First-principles data

r2SCAN+rVV10 predicts that BaNiRuP2 [P4/nmm] has a net magnetization of 0.00 μB per atom.
r2SCAN+rVV10 gives LiMoN2 [R3m] (remark: the magnetic order is undecided) a net magnetization of 0.07 μB per atom.
DFT-r2SCAN predicts that Ti4N5 [P-1] has a net magnetization of 0.00 μB per atom.
DFT-r2SCAN gives Mg2Cu3Zn [R-3m] a net magnetization of 0.00 μB per atom.
HSE06+D3 predicts that antifluorite Cu2Te has a net magnetization of 0.00 μB per atom.
r2SCAN+rVV10 gives LiTlF4 [I4_1/a] a net magnetization of 0.00 μB per atom.
r2SCAN+rVV10 gives K2BaTe2 [C2/m] a net magnetization of 0.00 μB per atom.
DFT-r2SCAN predicts that Cs3SbO4 [P2_1/m] has a net magnetization of 0.00 μB per atom.
DFT-r2SCAN gives GaRhF6 [R-3] a net magnetization of 0.00 μB per atom.
DFT-r2SCAN gives AcAl2 [P4/nmm] a net magnetization of 0.25 μB per atom.
DFT-PBE predicts that L12 NbRu3 has a net magnetization of 0.00 μB per atom.
DFT-r2SCAN predicts that SrCa2V2O8 [R-3] has a net magnetization of 0.00 μB per atom.
r2SCAN+rVV10 predicts that SrGaGeH [P3m1] has a net magnetization of 0.00 μB per atom.
DFT-r2SCAN gives CsNaPd4As4 [C2/m] a net magnetization of 0.00 μB per atom.
DFT-r2SCAN predicts that HfPtAl [P-62m] has a net magnetization of 0.00 μB per atom.
DFT-r2SCAN predicts that Chevrel-phase ErMo6Se8 (remark: 4f moments left out) has a net magnetization of 0.00 μB per atom.